Simulation summary

Formula & Space group & System & observed & Method & Result \\
\hline
sodium disilicate & P2$_1$/c & - & - & HSE06 & calculated minimum direct energy gap 6.38 eV \\
CdGe$_4$Te$_4$Se & P3m1 & - & - & r2SCANh & calculated minimum direct energy gap 1.39 eV; calculated E$_{gap}$ with SO coupling 1.09 eV; density 5.85 g/cc; ΔE vs. competing phases 66 meV atom⁻¹ \\
PdZnAs & F-43m & - & - & r2SCAN & 300 K resistivity of 8-nm-wide square nanowires calculated with the r²SCAN functional 55.1 uOhm cm \\
LiLa$_3$Y$_3$Al$_3$Se$_{14}$ & P3 & - & - & Meep, on r2SCAN+rVV10 with the gap of HSE06 & metalens zone efficiency at 532 nm 79 % \\
AgHg$_3$ & Pm-3m & (211) face & - & r2SCAN & surface energy per unit area 0.20 J/m2 \\
ThPtBi & F-43m & - & - & r2SCAN+rVV10 & mean atomic volume 27.2 Å³/atom \\
LiPdH2 & P4/mmm & - & - & r2SCAN & density 6.13 g/cc; atomisation energy per atom 2.94 eV atom⁻¹; total density of states (TDOS) at E$_F$ 0.185 per eV per atom \\
VBO4 & C2221 & - & - & r2SCAN+U & mean atomic volume 13.6 Å³/atom \\
Nb$_2$CoB$_2$ & P4/mbm & (301) face & - & r2SCAN & WF 4.31 eV \\
ScTi$_2$W$_3$C$_6$ & R3m & spin-orbit: if heavy & - & Eliashberg theory (on r2SCAN's linear response, with PBEsol's spin-orbit correction) & r2SCAN superconducting coherence length in the clean limit, including any spin-orbit correction 55 nm; spread of the SC gap Δ(k) over the FS (r2SCAN, incl. any SOC correction) 99 %; product λ⟨ω²⟩ of EPC constant and mean square phonon frequency in r2SCAN, with any SOC correction 1004 meV² \\
CdGeTeO$_6$ & P312 & - & - & HSE06 & calculated minimum direct energy gap 4.35 eV; density 6.29 g/cc; ΔE vs. competing phases -46 meV atom⁻¹ \\
Y$_2$AlGe$_2$ & Immm & - & - & r2SCAN & compression modulus 85 GPa \\
Fe$_3$Co$_3$Rh$_2$ & P4/mmm & (110) face & - & r2SCAN & surface energy per unit area 2.37 J/m2 \\
chromium niobate & P2/c & - & - & a learned potential, harmonic, on a structure that the potential relaxed and DFT didn't & MLIP-predicted lowest ω$_{opt}$(Γ) (< 0 if imaginary) 138 cm-1; ω$_{max}$(Γ) (MLIP, no LO-TO splitting) 822 cm-1; MLIP-predicted frequency of the softest cell-doubling mode (negative for an unstable mode) 65 cm-1; most negative phonon frequency (MLIP, 0 if no imaginary modes) 0 cm-1; highest phonon wavenumber calculated with a machine-learning force field 848 cm-1; ⟨ω$_{ph}$⟩ (ML potential) 408 cm-1 \\
MgZnO2 & P3m1 & temperature: 300 & - & r2SCAN & lattice contribution to the c-axis thermal conductivity at room temperature from Boltzmann transport theory at the r2SCAN level 35.51 W m-1 K-1 \\
silicon dioxide & C2/m & - & SiO2 (amorphous, fused quartz glass): density = 2.2 g/cm³ (293 K); SiO2 (phase not stated): cohesive energy = 1857 kJ/mol (atomisation enthalpy) & r2SCAN & density 1.76 g/cc; ΔE vs. competing phases 21 meV atom⁻¹; atomisation energy per atom 6.45 eV atom⁻¹ \\
sodium cuprate(III) & Cmcm & - & - & r2SCAN+U & formation energy from the elements -1.13 eV atom⁻¹ \\
InSn4 & P6/mmm & (10-10) surface & - & r2SCAN & surface energy per unit area 0.36 J/m2 \\
RuSb2Te & P21/c & - & - & r2SCAN & modulus of rigidity 64 GPa; Young's modulus 158 GPa \\
Sr$_4$HgAl$_6$O$_{14}$ & P4$_2$/mnm & - & - & r2SCAN & formation energy from the elements -3.06 eV atom⁻¹ \\
Sr$_3$LaO$_4$ & P4/mmm & - & - & r2SCAN & lowest plasma energy ħω_p over all polarisations 1.50 eV; plasma frequency anisotropy ω$_p$,mid/ω$_p$,max along the principal axes 1; solar-weighted absorptance of a planar surface 59 %; light transmittance τ$_v$ of a layer of thickness 10 nm under daylight illumination 91 %; plasmonic quality factor −ε$_1$/ε$_2$ at 633 nm 0.00; reflectivity at 633 nm 9 % \\
Li$_3$GeAs$_3$Te$_7$ & P1 & - & - & r2SCAN & calculated E$_{gap}$ 0.99 eV \\
hexagonal antiperovskite Ba$_3$BiN & - & - & - & AMSET without the carriers' screening of phonons (r2SCAN's bands fitted to HSE06's, with spin-orbit coupling) & μ$_p$ at 600 K from AMSET 32 cm²/(V s); (S²σ)_max for hole doping (AMSET, T = 600 K) 5.1 μW/(cm K²); Seebeck coefficient calculated with AMSET at 600 K and a hole concentration of 10¹⁹ cm⁻³ 271 uV/K; p-type zT_max at 600 K for an assumed κ$_{lat}$ 0.25; AMSET hole mobility along the second-best axis at 600 K 37 cm²/(V s); polar optical phonon scattering rate of holes in the pure crystal at 600 K 168.4 per ps \\
Ba$_2$SrAl$_2$O$_6$ & R-3m & temperature: 600 & - & Boltzmann equation in PET-MAD, on a structure that the potential relaxed and DFT didn't & mean ratio of phonon linewidth to phonon frequency at 600 K from the Boltzmann equation with MLIP force constants 10.60 % \\